Simulation summary

At the r²SCAN level, Lu$_{3}$Y$_{13}$O$_{24}$ in P1, #1 (remark: signs depend on the cell's orientation) shows a second-order non-linear optical coefficient d33 of 0.01 pm/V, a second-order non-linear optical coefficient d13 of 0.01 pm/V, a second-order non-linear optical coefficient d16 of 0.00 pm/V and a second-order non-linear optical coefficient d32 of 0.00 pm/V.
At the r²SCAN level, ZnInGaTe2Se2 in P1 (remark: signs depend on the cell's orientation) shows a second-order non-linear optical coefficient d14 of 60.8 pm/V, a second-order non-linear optical coefficient d12 of -10.5 pm/V, a second-order non-linear optical coefficient d23 of 7.87 pm/V, a second-order non-linear optical coefficient d16 of -6.67 pm/V, a second-order non-linear optical coefficient d22 of 5.96 pm/V and a second-order non-linear optical coefficient d11 of 5.08 pm/V.